When the (100) intermetallic Ti2Ir surface in I4/mmm, no. 139 (d_slab = 4.6 Å) is calculated with PET-OMat-S (machine-learned potential), the surface energy is 2.6 J/m².

We ran PET-MAD-S 1.6 (machine-learned potential) on the (11-20) surface plane of InGaF6 (indium gallium fluoride) in R-3, no. 148 (d_slab = 5.2 Å) and found that its surface energy is 0.8 J/m².

We ran LDA on Pb2HfNbO6 in Fm-3m (remark: doubtful: it includes the strain energy of another functional's geometry) and found that its energy of formation is -2.5 eV per atom.

We ran PBEsol on a neutral Ta vacancy (site 2 of 3) in Ta3NbW2Ru2 in Pmm2 (32-atom cell) and found that its density of states within about 0.4 eV of the Fermi level is 0.605 states/eV per atom.

When the (11-20) surface plane of CaZnGe (calcium zinc germanide) in P6_3/mmc, no. 194 (d_slab = 4.2 Å) is calculated with HSE06, the ionization potential is 3.3 eV.

We ran MS-PBEl on Sn substituting for Pb in β-PbO2 in P42/mnm (1 in 8) and found that its substitution energy is -2.5 eV.

We ran HISS on the (001) intermetallic Ag8Al surface in I4/mmm, no. 139 (d_slab = 4.1 Å) (remark: doubtful: the k-mesh, or the interpolation on it, may be too coarse) and found that its density of states within about 0.2 eV of the Fermi level is 0.191 states/eV per atom.

When WRh2Co in Ama2 is calculated with optB88-vdW, the density of states within about 0.2 eV of the Fermi level is 0.753 states/eV per atom, the spin polarisation near the Fermi level is -1.10 % and the largest spin moment on one atom is 0.533 μB.

We ran HSE06 on a neutral vacancy on the Zn sublattice in intermetallic ScPt2Zn3 in P6/mmm, no. 191 (36-atom host supercell) and found that its density of states within about 0.4 eV of the Fermi level is 0.363 states/eV per atom.

We ran RS-DDH on InAlTe3 (indium aluminum telluride) in Cc, no. 9 and found that its calculated widest gap near the Fermi level is 1.561 eV and its calculated gap between filled and empty levels is 1.561 eV.

When S substituting for N (site 1 of 3) in Hf2Zr4CN5 in Pmmm, no. 47 (sublattice concentration 1/20) is calculated with SevenNet-l3i5 (machine-learned potential), the substitution energy is 1.9 eV.

We ran HSE06 on Ba4Ag2N (barium silver nitride) in P2_1/m, no. 11 (remark: doubtful: it includes the strain energy of another functional's geometry) and found that its energy of formation is -0.3 eV per atom.